GGA-PBEsol gives a complex of a Se monovacancy and a substitutional N impurity at the Se site in 2H-tungsten diselenide (2H polytype, at the measured lattice, charge +1, C3v symmetry, local vibrational mode: the 2nd highest of 2) a harmonic vibrational frequency of 458 cm⁻¹. ωB97X-D3(BJ) gives the gas-phase protolysis In(CH3)F2 + HF → InF3 + CH4 a d(In-C) for the reacting bond of reactant 1 of 2.11 angstrom, a Mayer bond order of the reacting In-C bond in the first reactant of 1.10, a Hirshfeld charge q_In in reactant 1 of 0.81 e, a length of the hydrogen–fluorine bond that reacts in the second reactant of 0.93 angstrom and a Mayer bond order of the second reactant's reacting hydrogen–fluorine bond of 0.97. harmonic transition-state theory on optB88-vdW//rev-vdW-DF2 gives the elementary step CH3CH* + * → CH3* + CH* on Al-terminated Ni2Al3(10-11) (remark: the same calculation in rev-vdW-DF2 missed its lab check on barriers) a log10 of the forward rate constant in s⁻¹ at 200 °C of -2.2, a log10 of the forward rate constant in s⁻¹ at 300 °C of 0.6, a log10 of the forward rate constant in s⁻¹ at 400 °C of 2.6 and a lg(k_rev/s⁻¹) at 300 °C, site-normalised, unit coverages of -10.0. r²SCAN predicts that Li diffusion by exchange with a vacancy in elemental silver (Ag) in Fm-3m, no. 225 (replacing silver, with a silver-site vacancy as its partner) (remark: not checked against measurements) has a migration energy for three-dimensional diffusion of 0.61 eV, a peak energy of the highest impurity–vacancy exchange step, measured from the most strongly bound impurity–vacancy pair of 0.29 eV and an impurity–vacancy binding energy (positive if attractive) of 0.00 eV. r2SCAN+rVV10 gives the reaction O-H* + Al(OMe)3 → O-Al(OMe)2* + MeOH (first ligand exchange) on α-cristobalite SiO2(101) with 4.9 single silanols per nm² (1.63 nm² cell) (remark: not checked against measurements) an initial-state adsorption energy ΔE_ads (negative if energetically favourable) of -1.97 eV, a final-state energy with the by-product desorbed, referenced to the isolated reactants of -1.58 eV, a reaction energy from separated reactants to separated products at the most favorable site found of -1.75 eV, an energy of the adsorbed products relative to the separated reactants, prior to desorption of -2.75 eV and a desorption energy E_des of the gaseous product of 1.17 eV. r2SCAN ΔSCF on r2SCAN+rVV10 geometries predicts that a C atom (bonded to H and 2 C, and to Ge of the surface) of intact adsorbed Pt(MeCp)Me3 on p(2×2) asymmetric-dimer reconstruction of clean Ge(100) (adsorbate coverage of 0.78 per nm²) (remark: its lab check passed, but had no case like this; partly dissociated, with a bond stretched by over 18%; at best metastable, as a reacted form is lower) has a C 1s BE (vs. E_vac of the adsorbate-free surface, one-point calibration to experiment) of 289.22 eV. PBEsol on rescaled r2SCAN geometries gives a Br interstitial defect in tungsten carbide (WC) in P-6m2, no. 187 (energetically most favorable site, gaseous Br2 as the Br reservoir) (remark: not checked against measurements; the small cell strains the interstitial, raising its energy) an energy of solution ΔE_sol (ZPE not included) of 10.30 eV and a ZPE-corrected solution energy (ZPE from r2SCAN) of 10.35 eV. r2SCAN+rVV10 + harmonic transition-state theory on rescaled r2SCAN geometries and vibrations gives F diffusing interstitially in dimolybdenum carbide (Mo2C) in Pbcn, no. 60 (along [100], the slowest diffusion direction) (remark: not checked against measurements) a log10 of the diffusion coefficient in m²/s at 100 °C of -33.5, a log10 of the diffusion coefficient in m²/s at 400 °C of -21.7, a log10 of the diffusion coefficient in m²/s at 800 °C of -16.3, a diffusion activation energy Q (from the slope of the Arrhenius plot at 400 °C) of 1.95 eV and a log10 D0 (D0 in m²/s, T = 400 °C) of -7.1. r²SCAN gives an O atom (bonded to 3 In and 1 Ga; 3.31 Å from the defect) at an O vacancy with one H 2.1 Å away (charge -1; as H on metal; the missing O was bonded to 2 Ga and 1 Zn; the metals nearest to the vacant site are Ga at 1.6 Å, Zn at 1.9 Å, Ga at 1.9 Å, Ga at 2.7 Å and Zn at 3.4 Å) in a-In–Ga–Zn–O with cation ratio In:Ga:Zn = 2:1:1 (remark: not checked against measurements; a learned potential made the glass; it may ionize in a larger cell; metals trap two of the electrons, and in HSE06 such forms are almost never as stable as charge +1; without the cell's charged background, about 0.2 eV higher per unit of positive charge; with the core hole its sign may differ) an O 1s XPS binding energy shift (initial-state approximation) referenced to the mean of all O sites in the defect-free film of 0.41 eV and an O 1s binding energy shift in the initial-state approximation, relative to the same atom without the defect of -0.02 eV. G0W0@ωB97X-D3(BJ)//ωB97X-D3(BJ) gives gaseous Rh(hfac)(C2H4)2 (name: bis(ethylene)(hexafluoroacetylacetonato)rhodium) (remark: not checked against measurements) a BE of occupied level 37 (levels counted from the highest, degeneracies grouped) of 41.0 eV. LAK ΔSCF on r2SCAN geometries gives an O atom (bonded to 1 Al at 1.78 Å and 2 Hf at 2.03 to 2.15 Å; bonded to the added Al; 1.7 Å into the amorphous HfO2 from the electrode's outer plane) at Al on Ta's site (in the electrode's outer plane) in a stack of amorphous HfO2 between TaN(001) electrodes with 4.8 more O per nm² (remark: atoms' shifts narrowly missed their lab check; one small model of the interface; the stack has a lower, rebuilt form; the shift's zero is unsure by a few tenths of an eV) an O 1s XPS chemical shift from the mean binding energy 3–5.5 Å from the metal electrode in defect-free amorphous HfO2 of 0.05 eV. binary-encounter-Bethe (BEB) theory on G0W0 levels//ωB97X-D3(BJ) predicts that gaseous C(OH) (name: hydroxocarbon) (remark: not checked against measurements) has an electron-impact ionisation rate coefficient for Maxwellian electrons at kT = 2 eV of 1.4e-16 m³/s, an electron-impact ionisation rate coefficient for Maxwellian electrons at kT = 3 eV of 9.1e-16 m³/s, an electron-impact ionisation rate coefficient for Maxwellian electrons at kT = 5 eV of 5.1e-15 m³/s and an electron-impact ionisation rate coefficient for Maxwellian electrons at kT = 10 eV of 2.5e-14 m³/s.